Simulation summary

Task: estimate the TM result for TaWMo2 (space group Immm).
Answer: calculated band gap 0.00 eV

Task: estimate the DFT-LDA result for TaWS4 (space group Pmma).
Answer: calculated band gap 0.00 eV

Q: What does HSE06 hybrid DFT give for TaFe4Cd (space group F-43m)?
A: The calculated band gap is 0.00 eV.

Q: What does PBEsol+SOC give for the MoNi8(100) surface (space group I4/mmm) (3.7-Å-thick slab)?
A: The calculated band gap is 0.00 eV.

Q: What does DFT-LDA give for a sheet of PdTaF6 (space group C2/m) (1 layer)?
A: The calculated band gap is 0.00 eV.

Task: estimate the r2SCAN+SOC result for TiTa2NbC4 (space group I-4m2).
Answer: calculated band gap 0.00 eV

Task: estimate the BEEF-vdW result for a thin (10-10)-oriented layer of Fe6Co5Ni (approximately 10 Å thick, {211} in cubic notation, with ruthenium replacing the outermost iron).
Answer: calculated band gap 0.00 eV

Q: What does r2SCAN+SOC give for the CsClF6(11-20) surface (space group R-3) (3.9-Å-thick slab)?
A: The calculated band gap is 3.18 eV.

Q: What does r2SCAN meta-GGA give for the Ag5Al4(100) surface (space group I4/mmm) (8.7-Å-thick slab)?
A: The calculated band gap is 0.00 eV.

Task: estimate the DFT (PBEsol) result for the PdAu4In(100) surface (space group C2/m) (4.3-Å-thick slab).
Answer: calculated band gap 0.00 eV

Q: What does HSE06 hybrid DFT give for the (11-20) surface of Rb4SeTe (space group R-3m) (8.7 Å film)?
A: The calculated band gap is 2.16 eV.

Q: What does DFT (PBEsol) give for Ga2Al2Te5Se (space group P1)?
A: The calculated band gap is 0.69 eV.